Simulation summary

formula; system; functional; remark; result
3C-SiC (F-43m) with O on 3.12% of the C sites (1.5×10²¹ cm⁻³); periodic array of neutral dopants, at the undoped r2SCAN lattice, site symmetry 3m, no spin-orbit coupling; r2SCAN; "the same calculation in HSE06 missed its lab check; another form is close in energy, and other methods may prefer it"; "theoretical change in Eg on adding as many electrons to the undoped host in jellium -0.027 eV; electron effective mass from the plasma frequency (undoped host in jellium, same n) 0.411 m0; bare plasma frequency ωp of the dopant-free host with equally many electrons in jellium 3.18 eV"
F_O-doped TiO2 anatase (I41/amd) at 1.56% O-site occupancy (9.1×10^20 cm^-3); periodic neutral impurities, r2SCAN lattice of the undoped host, spin-orbit coupling neglected; TASK on r2SCAN geometries; the same calculation in HSE06 missed its lab check; "theoretical change in Eg on adding as many electrons to the undoped host in jellium 0.050 eV; electron effective mass from the plasma frequency (undoped host in jellium, same n) 0.910 m0; bare plasma frequency ωp of the dopant-free host with equally many electrons in jellium 1.18 eV"
MgZnO2 (Pmc21) with Ta on 6.25% of the Mg sites (1.3×10²¹ cm⁻³); ordered alloy, periodic array of neutral dopants, at the undoped r2SCAN lattice, site symmetry 1, no spin-orbit coupling; TASK on r2SCAN geometries; "the same calculation in HSE06 missed its lab check; another form is close in energy, and other methods may prefer it"; "theoretical change in Eg on adding as many electrons to the undoped host in jellium -0.095 eV; increase in the absorption threshold energy on adding the same number of electrons to the undoped host in jellium 0.948 eV; electron effective mass from the plasma frequency (undoped host in jellium, same n) 0.512 m0; bare plasma frequency ωp of the dopant-free host with equally many electrons in jellium 1.89 eV"
Ge (Fd-3m) with Be on 1.56% of the Ge sites (6.8×10²⁰ cm⁻³); periodic array of neutral dopants, at the undoped r2SCAN lattice, no spin-orbit coupling, conduction band edge taken at L; HSE06 on r2SCAN geometries; "this method missed its lab check; the band edge that is followed isn't the host's outermost in this method"; theoretical Eg(charged) − Eg(neutral) for the undoped host with as many holes in jellium -0.029 eV
GaAs (F-43m) with Ca on 6.25% of the Ga sites (1.4×10²¹ cm⁻³); periodic array of neutral dopants, at the undoped r2SCAN lattice, no spin-orbit coupling; r2SCAN; the same calculation in HSE06 missed its lab check; "theoretical Eg(charged) − Eg(neutral) for the undoped host with as many holes in jellium 0.012 eV; absorption-edge upshift ΔE (undoped host + jellium, same hole concentration p) 0.650 eV; hole optical effective mass (undoped host, same hole concentration, jellium background) 0.439 m0; unscreened plasmon energy of the undoped host at matched hole density in a homogeneous neutralizing background 2.08 eV"
C-substituted AlSb (F-43m, 3.12% C occupancy on the Sb site, 5.4×10²⁰ cm⁻³); ordered neutral dopants, r2SCAN+rVV10 lattice parameters of the pristine host, spin-orbit coupling neglected; TASK on r2SCAN geometries; the same calculation in HSE06 missed its lab check; "theoretical Eg(charged) − Eg(neutral) for the undoped host with as many holes in jellium 0.019 eV; hole optical effective mass (undoped host, same hole concentration, jellium background) 0.410 m0; unscreened plasmon energy of the undoped host at matched hole density in a homogeneous neutralizing background 1.34 eV"
Mg-doped AlAs (F-43m, 6.25% of Al sites substituted, 1.4×10²¹ cm⁻³); periodic neutral impurities, r2SCAN lattice of the undoped host, spin-orbit coupling neglected; r2SCAN; the same calculation in HSE06 missed its lab check; "theoretical Eg(charged) − Eg(neutral) for the undoped host with as many holes in jellium 0.049 eV; hole optical effective mass (undoped host, same hole concentration, jellium background) 0.583 m0; unscreened plasmon energy of the undoped host at matched hole density in a homogeneous neutralizing background 1.80 eV"
Zn-doped GaP (F-43m, 6.25% of Ga sites substituted, 1.5×10²¹ cm⁻³); periodic neutral impurities, r2SCAN lattice of the undoped host, spin-orbit coupling neglected; r2SCAN; the same calculation in HSE06 missed its lab check; "theoretical Eg(charged) − Eg(neutral) for the undoped host with as many holes in jellium 0.047 eV; hole optical effective mass (undoped host, same hole concentration, jellium background) 0.488 m0; unscreened plasmon energy of the undoped host at matched hole density in a homogeneous neutralizing background 2.09 eV"
Be-doped GaP (F-43m, 6.25% of Ga sites substituted, 1.5×10²¹ cm⁻³); periodic neutral impurities, r2SCAN lattice of the undoped host, spin-orbit coupling neglected; LAK on r2SCAN geometries; the same calculation in HSE06 missed its lab check; "theoretical Eg(charged) − Eg(neutral) for the undoped host with as many holes in jellium 0.042 eV; hole optical effective mass (undoped host, same hole concentration, jellium background) 0.514 m0; unscreened plasmon energy of the undoped host at matched hole density in a homogeneous neutralizing background 2.03 eV"
Ge-doped BP (F-43m, 3.12% of P sites substituted, 1.3×10²¹ cm⁻³); periodic neutral impurities, r2SCAN lattice of the undoped host, spin-orbit coupling neglected; r2SCAN; the same calculation in HSE06 missed its lab check; "theoretical Eg(charged) − Eg(neutral) for the undoped host with as many holes in jellium 0.020 eV; hole optical effective mass (undoped host, same hole concentration, jellium background) 0.417 m0; unscreened plasmon energy of the undoped host at matched hole density in a homogeneous neutralizing background 2.11 eV"
hexagonal 2H-WS2 (P63/mmc) with W sites 3.12% occupied by V (5.7×10²⁰ dopants/cm³); neutral dopants periodically arranged in the layered bulk, cell fixed to the undoped r2SCAN+rVV10 one, spin-orbit interaction omitted; LAK on r2SCAN+rVV10 geometries; the same calculation in HSE06 missed its lab check; "theoretical Eg(charged) − Eg(neutral) for the undoped host with as many holes in jellium 0.003 eV; hole optical effective mass (undoped host, same hole concentration, jellium background) 0.744 m0; unscreened plasmon energy of the undoped host at matched hole density in a homogeneous neutralizing background 1.03 eV"
MgZnO2 (Pmc21) with 6.25% of the Zn sites occupied by Ga (1.3×10²¹ cm⁻³); long-range-ordered alloy, regularly spaced neutral dopants, constrained to the pristine r2SCAN cell, no SO coupling; LAK on r2SCAN geometries; the same calculation in HSE06 missed its lab check; "theoretical change in Eg on adding as many electrons to the undoped host in jellium -0.011 eV; increase in the absorption threshold energy on adding the same number of electrons to the undoped host in jellium 1.085 eV; electron effective mass from the plasma frequency (undoped host in jellium, same n) 0.504 m0; bare plasma frequency ωp of the dopant-free host with equally many electrons in jellium 1.90 eV"
InGaZnO4 (R3m) with Br on 6.25% of the O sites (3.1×10²¹ cm⁻³); crystal with Ga and Zn in separate layers, periodic array of neutral dopants, site beside 1 Ga and 3 Zn, at the undoped r2SCAN lattice, site symmetry 3m, no spin-orbit coupling; LAK on r2SCAN geometries; "the same calculation in HSE06 missed its lab check; the structure may be peculiar to so small a cell"; "theoretical change in Eg on adding as many electrons to the undoped host in jellium 0.034 eV; increase in the absorption threshold energy on adding the same number of electrons to the undoped host in jellium 2.003 eV; electron effective mass from the plasma frequency (undoped host in jellium, same n) 0.644 m0; bare plasma frequency ωp of the dopant-free host with equally many electrons in jellium 2.56 eV"
heavily P-doped ZnO (P6₃mc) at a doping level of 5.9×10²⁰ cm⁻³ (1.39% of Zn replaced); ordered neutral dopants, r2SCAN lattice parameters of the pristine host, site symmetry 3m, spin-orbit coupling neglected; LAK on r2SCAN geometries; the same calculation in HSE06 missed its lab check; "theoretical change in Eg on adding as many electrons to the undoped host in jellium -0.015 eV; increase in the absorption threshold energy on adding the same number of electrons to the undoped host in jellium 1.605 eV; electron effective mass from the plasma frequency (undoped host in jellium, same n) 0.519 m0; bare plasma frequency ωp of the dopant-free host with equally many electrons in jellium 2.16 eV"
Mg-doped SiGe (F-43m, 6.25% of Si sites substituted, 1.5×10²¹ cm⁻³); long-range-ordered alloy, regularly spaced neutral dopants, constrained to the pristine r2SCAN cell, no SO coupling; r2SCAN; the same calculation in HSE06 missed its lab check; "theoretical Eg(charged) − Eg(neutral) for the undoped host with as many holes in jellium 0.064 eV; hole optical effective mass (undoped host, same hole concentration, jellium background) 0.394 m0; unscreened plasmon energy of the undoped host at matched hole density in a homogeneous neutralizing background 3.20 eV"
GaAlAs2 (P-4m2) with Zn on 6.25% of the Ga sites (6.8×10²⁰ cm⁻³); ordered alloy, periodic array of neutral dopants, at the undoped r2SCAN lattice, no spin-orbit coupling; LAK on r2SCAN geometries; the same calculation in HSE06 missed its lab check; "theoretical Eg(charged) − Eg(neutral) for the undoped host with as many holes in jellium 0.009 eV; absorption-edge upshift ΔE (undoped host + jellium, same hole concentration p) 0.226 eV; hole optical effective mass (undoped host, same hole concentration, jellium background) 0.500 m0; unscreened plasmon energy of the undoped host at matched hole density in a homogeneous neutralizing background 1.37 eV"
tetragonal SnO2 (P42/mnm) doped with 5.7×10²⁰ cm⁻³ P (2.08% of the Sn sites); periodic neutral impurities, r2SCAN lattice of the undoped host, spin-orbit coupling neglected; TASK on r2SCAN geometries; the same calculation in HSE06 missed its lab check; "theoretical change in Eg on adding as many electrons to the undoped host in jellium -0.010 eV; increase in the absorption threshold energy on adding the same number of electrons to the undoped host in jellium 0.949 eV; electron effective mass from the plasma frequency (undoped host in jellium, same n) 0.357 m0; bare plasma frequency ωp of the dopant-free host with equally many electrons in jellium 1.49 eV"
heavily F-doped α-Ga2O3 (R-3c), [F] = 6.5×10²⁰ cm⁻³ (1.04% of O sites); periodic neutral impurities, r2SCAN lattice of the undoped host, spin-orbit coupling neglected; TASK on r2SCAN geometries; the same calculation in HSE06 missed its lab check; "theoretical change in Eg on adding as many electrons to the undoped host in jellium -0.018 eV; electron effective mass from the plasma frequency (undoped host in jellium, same n) 0.387 m0; bare plasma frequency ωp of the dopant-free host with equally many electrons in jellium 1.52 eV"
4H-SiC (P63mc) doped with beryllium to 1.3×10²¹ cm⁻³ (2.78% of the silicon sites); charge-neutral periodic doping, hexagonal site bonded to 4 carbon atoms, cell fixed to the undoped r2SCAN lattice, dopant site symmetry 3m, no spin-orbit interaction; LAK on r2SCAN geometries; "the same calculation in HSE06 missed its lab check; another form is close in energy, and other methods may prefer it"; "theoretical Eg(charged) − Eg(neutral) for the undoped host with as many holes in jellium 0.068 eV; hole optical effective mass (undoped host, same hole concentration, jellium background) 1.13 m0; unscreened plasmon energy of the undoped host at matched hole density in a homogeneous neutralizing background 1.81 eV"
Be-doped BP (F-43m, 6.25% of B sites substituted, 2.7×10²¹ cm⁻³); periodic neutral impurities, r2SCAN lattice of the undoped host, spin-orbit coupling neglected; LAK on r2SCAN geometries; the same calculation in HSE06 missed its lab check; "theoretical Eg(charged) − Eg(neutral) for the undoped host with as many holes in jellium 0.041 eV; hole optical effective mass (undoped host, same hole concentration, jellium background) 0.450 m0; unscreened plasmon energy of the undoped host at matched hole density in a homogeneous neutralizing background 2.86 eV"
Cd-doped GaSb (F-43m, 6.25% of Ga sites substituted, 1.1×10²¹ cm⁻³); ordered neutral dopants, r2SCAN+rVV10 lattice parameters of the pristine host, spin-orbit coupling neglected; HSE06 on r2SCAN geometries; this method missed its lab check; "theoretical Eg(charged) − Eg(neutral) for the undoped host with as many holes in jellium -0.028 eV; absorption-edge upshift ΔE (undoped host + jellium, same hole concentration p) 0.669 eV; hole optical effective mass (undoped host, same hole concentration, jellium background) 0.349 m0; unscreened plasmon energy of the undoped host at matched hole density in a homogeneous neutralizing background 2.08 eV"
wurtzite CdSe (P6₃mc) containing 1.1×10²¹ cm⁻³ of Al on the Cd site (6.25% substitution); ordered neutral dopants, r2SCAN+rVV10 lattice parameters of the pristine host, spin-orbit coupling neglected; HSE06 on r2SCAN geometries; this method missed its lab check; "theoretical change in Eg on adding as many electrons to the undoped host in jellium -0.128 eV; increase in the absorption threshold energy on adding the same number of electrons to the undoped host in jellium 1.534 eV; electron effective mass from the plasma frequency (undoped host in jellium, same n) 0.433 m0; bare plasma frequency ωp of the dopant-free host with equally many electrons in jellium 1.87 eV"
ZnS in the cubic F-43m structure with 3.12% of the S atoms replaced by Cl (8.0×10²⁰ cm⁻³); periodic neutral impurities, r2SCAN lattice of the undoped host, spin-orbit coupling neglected; TASK on r2SCAN geometries; the same calculation in HSE06 missed its lab check; theoretical change in Eg on adding as many electrons to the undoped host in jellium -0.052 eV
S-substituted InSb (F-43m, 6.25% S occupancy on the Sb site, 9.0×10²⁰ cm⁻³); ordered neutral dopants, r2SCAN+rVV10 lattice parameters of the pristine host, spin-orbit coupling neglected; LAK on r2SCAN geometries; the same calculation in HSE06 missed its lab check; theoretical change in Eg on adding as many electrons to the undoped host in jellium -0.010 eV
I-doped 2H-MoSe2 (P63/mmc, 6.25% of Se sites substituted, 2.0×10²¹ cm⁻³); neutral dopants periodically arranged in the layered bulk, cell fixed to the undoped r2SCAN+rVV10 one, spin-orbit interaction omitted; TASK on r2SCAN+rVV10 geometries; the same calculation in HSE06 missed its lab check; theoretical change in Eg on adding as many electrons to the undoped host in jellium -0.021 eV
Zn-doped AlSb (F-43m, 6.25% of Al sites substituted, 1.1×10²¹ cm⁻³); ordered neutral dopants, r2SCAN+rVV10 lattice parameters of the pristine host, spin-orbit coupling neglected; r2SCAN; the same calculation in HSE06 missed its lab check; "theoretical Eg(charged) − Eg(neutral) for the undoped host with as many holes in jellium 0.034 eV; hole optical effective mass (undoped host, same hole concentration, jellium background) 0.446 m0; unscreened plasmon energy of the undoped host at matched hole density in a homogeneous neutralizing background 1.82 eV"
γ-InSe (R3m) doped with Cl on 3.12% of the Se sites (5.3×10²⁰ cm⁻³); bulk layered crystal, ordered array of neutral dopants, site bonded to 3 In in the upper half of its layer (along z), undoped r2SCAN+rVV10 lattice, no SOC; r2SCAN on r2SCAN+rVV10 geometries; the same calculation in HSE06 missed its lab check; theoretical change in Eg on adding as many electrons to the undoped host in jellium -0.005 eV
Br_S-doped cubic ZnS (F-43m) at 6.25% S-site occupancy (1.6×10^21 cm^-3); periodic neutral impurities, r2SCAN lattice of the undoped host, spin-orbit coupling neglected; r2SCAN; the same calculation in HSE06 missed its lab check; theoretical change in Eg on adding as many electrons to the undoped host in jellium -0.031 eV
substitutionally S-doped InAlP2 (P-4m2, 6.25% of P sites, 1.4×10²¹ cm⁻³); long-range-ordered alloy, regularly spaced neutral dopants, constrained to the pristine r2SCAN cell, no SO coupling; r2SCAN; the same calculation in HSE06 missed its lab check; theoretical change in Eg on adding as many electrons to the undoped host in jellium -0.021 eV
Ge:V (Fd-3m, [V] = 6.8×10²⁰ cm⁻³, 1.56% of Ge sites); periodic neutral impurities, r2SCAN lattice of the undoped host, spin-orbit coupling neglected, conduction band minimum taken at the L point; HSE06 on r2SCAN geometries; "this method missed its lab check; the band edge that is followed isn't the host's outermost in this method"; theoretical Eg(charged) − Eg(neutral) for the undoped host with as many holes in jellium -0.015 eV
wz-CdS (P6_3mc) with 2.78% Ga substitution on the Cd sublattice, 5.5×10²⁰ cm⁻³; ordered neutral dopants, r2SCAN+rVV10 lattice parameters of the pristine host, spin-orbit coupling neglected; HSE06 on r2SCAN geometries; this method missed its lab check; "theoretical change in Eg on adding as many electrons to the undoped host in jellium -0.070 eV; increase in the absorption threshold energy on adding the same number of electrons to the undoped host in jellium 1.053 eV; electron effective mass from the plasma frequency (undoped host in jellium, same n) 0.354 m0; bare plasma frequency ωp of the dopant-free host with equally many electrons in jellium 1.47 eV"
diamond (Fd-3m structure) in which antimony substitutes for 1.56% of the carbon atoms (2.8×10²¹ impurities per cubic centimeter); periodic neutral impurities, r2SCAN lattice of the undoped host, spin-orbit coupling neglected; r2SCAN; the same calculation in HSE06 missed its lab check; "theoretical change in Eg on adding as many electrons to the undoped host in jellium -0.014 eV; electron effective mass from the plasma frequency (undoped host in jellium, same n) 0.430 m0; bare plasma frequency ωp of the dopant-free host with equally many electrons in jellium 2.98 eV"